First-principles data

[PBEsol] PdFe2 in P63/mmc: net moment = 1.96 μB per atom
[LDA] V2Ag4GaSi in R-3m, on the lattice of Mn2Ag4GaSi: net moment = 0.58 μB per atom
[r²SCAN] VZr in Pm-3m: net moment = 0.00 μB per atom
[PW91] SrRuO3 in Imma: net moment = 0.38 μB per atom [experiment: SrRuO3 (orthorhombic perovskite, Pnma): saturation moment per atom 0.28 μB]
[PBEsol] MnFe2Ni9 in P-3m1: net moment = 1.18 μB per atom
[HSE06] Pb2TiVS6 in Pmm2, +1.6% biaxial strain in the (001) plane, other dimensions held: net moment = 0.10 μB per atom
[PBEsol] Sr3ZrTiRuO9 in P3m1, -2.4% uniaxial strain along [0001]: net moment = 0.13 μB per atom
[revTPSS] Bi2FeAlO6 in R3: net moment = 0.50 μB per atom